Calculated properties

At the DFT-PBEsol level, Ir on 2-plane Si on GaP(110) shows a log10 DOS at mid-gap of 13.57 per eV and cm² and an ideal work of separation of 2.98 J/m2.
According to DFT-PBEsol, Zn on P on 2-plane ZnS on GaP(110) has a log10 DOS at mid-gap of 13.08 per eV and cm².
According to DFT-PBEsol, Zn on P on 2-plane AlP on GaP(110) has a log10 DOS at mid-gap of 13.21 per eV and cm² and an ideal work of separation of 1.32 J/m2.
At the DFT-PBEsol level, the Ir–GaP(110) junction with 2 ML of AlP inserted at the interface shows a log10 DOS at mid-gap of 13.39 per eV and cm² and an ideal work of separation of 2.29 J/m2.
At the DFT-PBEsol level, the Ca/Si(110) interface with an interlayer of 3 atomic layers of ZnS shows a log10 DOS at mid-gap of 13.06 per eV and cm² and an ideal work of separation of 1.28 J/m2.
At the DFT-PBEsol level, La on H-passivated 2-atomic-layer AlP on GaP(110) shows a log10 DOS at mid-gap of 13.72 per eV and cm² and an ideal work of separation of 2.17 J/m2.
At the DFT-PBEsol level, Ti/Si(3 ML)/GaAs(110) shows a log10 DOS at mid-gap of 13.58 per eV and cm² and an ideal work of separation of 2.44 J/m2.
According to DFT-PBEsol, Zn on H on 1-plane Si on GaP(110) has a log10 DOS at mid-gap of 13.61 per eV and cm² and an ideal work of separation of 0.197 J/m2.
At the DFT-PBEsol level, Pd on 2-plane MgS on InP(110) shows a log10 DOS at mid-gap of 13.39 per eV and cm².
At the DFT-PBEsol level, Ag on H-terminated 1-atomic-layer Si on GaP(110) shows a log10 DOS at mid-gap of 13.62 per eV and cm² and an ideal work of separation of 0.312 J/m2.
According to DFT-PBEsol, Ir on 2-plane AlP on Si(110) has a log10 DOS at mid-gap of 13.62 per eV and cm² and an ideal work of separation of 2.11 J/m2.
According to DFT-PBEsol, the Al/Si(110) interface with an interlayer of 3 atomic layers of AlP has a log10 DOS at mid-gap of 13.17 per eV and cm², an ideal work of separation of 2.05 J/m2 and a pinning parameter S of 0.12.
At the DFT-PBEsol level, the Si(110) substrate coated successively with 2-plane ZnS, P and Zn shows a log10 DOS at mid-gap of 13.37 per eV and cm² and an ideal work of separation of 1.31 J/m2.
According to PBE, the Ti–GaP(110) junction with 2 ML of AlP inserted at the interface has a log10 DOS at mid-gap of 13.48 per eV and cm², an ideal work of separation of 2.15 J/m2 and a pinning parameter S of 0.11.
At the DFT-PBEsol level, Al on H-terminated 1-atomic-layer Si on GaP(110) shows a log10 DOS at mid-gap of 13.73 per eV and cm² and an ideal work of separation of 0.167 J/m2.
At the DFT-PBEsol level, Pt/Si(3 ML)/GaAs(110) shows a log10 DOS at mid-gap of 13.25 per eV and cm² and an ideal work of separation of 2.62 J/m2.